Computed values

With RPBE, we obtain for Li4H4SeSO10 in P1, No. 1 (remark: doubtful: it includes the strain energy of another functional's geometry) an energy of mixing from Li2H2SeO5 and Li2H2SO5 in the P21 structure of 1.342 meV/atom.